DFT results

* TiB2 (titanium diboride) (#191), Al incorporated on the B sublattice, rich limits set by the pure elements or spontaneous vacancies, ignoring other compounds: r²SCAN (remark: not checked against measurements; may not be converged with the cell's size) solution energy of Al under Ti-rich conditions, relative to bulk Al 3.01 eV, solution energy of Al under B-rich conditions, relative to bulk Al 4.69 eV